At the PBE0-D3(BJ)//ωB97X-D3(BJ) level, the reaction GeH2(NH2)(g) → GeH2(g) + NH2(g) (remark: not checked against measurements) shows a bond dissociation energy (BDE) at 0 K of 2.60 eV.
At the LAK + Boltzmann transport with a constant relaxation time level, CaPdPb [P-62m] (r2SCAN structure) (remark: the same calculation in r2SCAN missed its lab check on Hall coefficients for a constant mean free path) shows an initial slope dρ_H/dB of the ordinary Hall resistivity for B ∥ a at 295 K (negative if electron-like) of 4.03 ×10⁻¹⁰ m³/C, a low-field ordinary RH (295 K, H ∥ c) of 11.8 ×10⁻¹⁰ m³/C and a direction-averaged initial slope dρ_H/dB of the ordinary Hall resistivity at 295 K (negative if electron-like) of 6.62 ×10⁻¹⁰ m³/C.
According to a collision-limit estimate on r2SCAN-D4//PBE0-D3(BJ), the gas-phase reaction GeF → Ge + F (remark: not checked against measurements) has a log10 of the upper limit to the high-pressure-limit rate constant (s⁻¹) at 200 °C of -41.7, a log10 of the upper limit to the high-pressure-limit rate constant (s⁻¹) at 300 °C of -31.8 and a log10 of the upper limit to the high-pressure-limit rate constant (s⁻¹) at 400 °C of -24.8.
According to r²SCAN, the point defect Ru_Li in rhombohedral LiNbO3 [R3c] has a nearest-neighbour distance dNN of Ru (neighbour: O), charge +1 of 2.09 Å, a Ru displacement from the ideal lattice site, charge state +1 of 0.33 Å, a nearest-neighbour distance dNN of Ru (neighbour: O), charge -1 of 2.03 Å and a Ru displacement from the ideal lattice site, charge state -1 of 1.65 Å.
According to ωB97X-D3(BJ), gaseous ZrCl3(Me-amd) (name: trichloro(N,N'-dimethylacetamidinato)zirconium) has a Hirshfeld charge of the zirconium atom of 0.62 e, a least positive Hirshfeld charge at a single Cl center of -0.23 e, a highest Hirshfeld charge on any Cl atom of -0.20 e and a Hirshfeld charge on the N,N'-dimethylacetamidinato ligand of 0.03 e.
At the r2SCAN-D4//ωB97X-D3(BJ) level, the electron-impact fragmentation of La(SH)3 gas into the positive ion La(SH)2⁺ and the negative ion SH⁻ (remark: not checked against measurements) shows a thermodynamic threshold (T = 0 K) of 7.38 eV.
According to GGA-PBEsol, coherently strained Nb on Pt(111) (remark: the same calculation in r2SCAN+rVV10 missed its lab check on wetting; the program warned about an electronic state) has an Eb(1 ML) = (E_slab + N E_atom − EML/slab)/N of 7.84 eV.
According to LC-ωPBE-D3(BJ)/SMD//B3LYP-D4, the In-O bond-breaking step in wet etching of In2O3 (modeled by the InF2(H2O)-OIn(OH)2(H2O) cluster) by liquid water (3 further explicit waters, in pure water, hydrolysis) (remark: this method missed its lab check; the change with temperature is unreliable; the metal has fewer neighbors than in many solids, so may react far more easily than its film; the metal may hold too few waters; ωB97M-V's barriers on metals are below measured ones; forms with a further bridge, which can be much lower, were left out) has a log10 of the pseudo-first-order Eyring rate constant per bond in s⁻¹ at 80 °C in pure water of 5.6 and a log10 of the pseudo-first-order Eyring rate constant per bond in s⁻¹ at 160 °C in pure water of 6.8.
At the r²SCAN level, pseudomorphic In0.5Al0.5As on In0.5Ga0.5As(001) (interface 1) (remark: the alloy is an ordered stand-in; not checked against measurements) shows a conduction band offset (CBM of In0.5Al0.5As less that of In0.5Ga0.5As) of 0.66 eV.
According to HSE06 ΔSCF on r2SCAN+rVV10 geometries, a Cl atom (bonded to Mo, and to Al of the surface; one of 2 alike) of intact adsorbed MoOCl4 on clean α-Al2O3(0001) surface (coverage 0.73 per nm²) (remark: its lab check passed, but had no case like this; partly dissociated, with a bond stretched by over 18%; a bond of the surface opens) has a Cl 2p3/2 core-electron binding energy (CEBE) from the adsorbate-free substrate's vacuum level on a scale anchored to one measured line of 204.53 eV.
According to r²SCAN, substitutional N on the O site in amorphous In-Ga-O (In:Ga = 2:1) (at an O site originally bonded to Ga at 1.90 Å, In at 2.14 Å, In at 2.20 Å, In at 2.43 Å, Fermi level at the conduction band minimum, against ½N2 and ½O2) (remark: a learned potential made the glass; not checked against measurements, and a related check on crystals missed; a single hole may be bound too weakly; one site in one model) has an E_f (q = 0) of 4.86 eV.
At the GGA-PBEsol level, wurtzite AlN alloyed with Ca and Si at 8.33% and 8.33% of the cation sites, respectively ((0001) film at 0% biaxial strain, one quasi-random Al40Ca4Si4N48 cell, uniform polarization reversal through the layered hexagonal structure) (remark: the same calculation in r2SCAN+rVV10 missed its lab check; real films switch at far lower fields) shows an Ec,int from the path's maximum slope, forward direction of 37.6 MV/cm and an Ec,int from the path's maximum slope, backward direction of 37.8 MV/cm.